Computed values

According to r²SCAN+rVV10, Fm-3m CaF2(111) on Fm-3m Au(111) (remark: this method missed its lab check) has a bulk static εr of the film material along the surface normal of 7.05 and a clamped-ion bulk permittivity of the film material in the film thickness direction of 2.20.

According to r²SCAN+rVV10, YOF(01-12) on a Ti(0001) substrate (remark: this method missed its lab check) has a bulk static εr of the film material along the surface normal of 12.1 and a clamped-ion bulk permittivity of the film material in the film thickness direction of 3.31.

According to r²SCAN+rVV10, Fm-3m ZrO2(111) on monolayer SnS2 (remark: this method missed its lab check) has a bulk static εr of the film material along the surface normal of 37.8 and a clamped-ion bulk permittivity of the film material in the film thickness direction of 5.33.

At the r²SCAN+rVV10 level, MgO(100) on a tetragonal MoO2(001) substrate (remark: this method missed its lab check) shows a bulk static εr of the film material along the surface normal of 9.38 and a clamped-ion bulk permittivity of the film material in the film thickness direction of 3.01.